Computed values

orthorhombic HgPbSTe in Pmm2
functional: LDA
lowest optical phonon at the zone centre (negative if imaginary): -42.35 cm⁻¹

orthorhombic Lu3MgO in Pmmm, cell parameters taken from MgSc3O
functional: r²SCAN
electron-phonon coupling constant λ: 0.444
electrons' mean free path at 300 K: 4.955 nm

orthorhombic HgCaSrP2 in Cmc2_1
functional: GGA-PBEsol
calculated smallest direct gap: 0.527 eV

CsKAuP in Ama2, on the lattice of RbKAuP
functional: GGA-PBEsol
remark: without LO-TO splitting
top optical phonon: 322 cm-1